Calculations on the etch step *Zn + *OH + HF(g) + HF(g) → *Zn-F + HF(g) + H2O(g) (HF turning OH into H2O, with a second HF as the proton's relay) on hydroxylated wurtzite ZnO(0001) (5.6 nm⁻² bridging OH) (in-plane cell area of 1.08 nm²) with r²SCAN+rVV10 (remark: the polar slab has an unscreened field) yield a length of the new zinc–fluorine bond in the reaction product of 2.11 Å.